First-principles data

| formula | symmetry | system | method | remark | surface energy σ [J/m2] |
|---|---|---|---|---|---|
| InAl2B2As5(010) surface | #8 | 7.5 Å thick | SevenNet-0+D3(BJ) (machine-learned potential) | - | 0.6 |
| Hf2TiAl3 intermetallic | #194 | (10-10) surface, 4.6 Å thick | r2SCAN+SOC | doubtful: it includes the strain energy of another functional's geometry | 1.8 |
| Sr2AlGeP(010) surface | #11 | 12.7 Å thick | LDA | doubtful: it includes the strain energy of another functional's geometry | 1.0 |
| CsTlO2 (cesium thallium oxide) | #166 | (11-20) surface, 5.3 Å thick | PBEsol | - | 0.3 |